{"compound": "SnC", "space_group": "P63mc", "method": "PBEsol", "directional harmonic mean hole mass ⟨1/m_h*⟩⁻¹ [m0]": 0.205}